Calculated properties

RuMn2Ta3 [P4/mmm, #123]
functional: r2SCAN
400–700 nm absorption cross section per volume of a sphere in water in the small-particle limit: 7.1 μm²/μm³
700–1350 nm absorption cross section per volume of a sphere in water in the small-particle limit: 3.7 μm²/μm³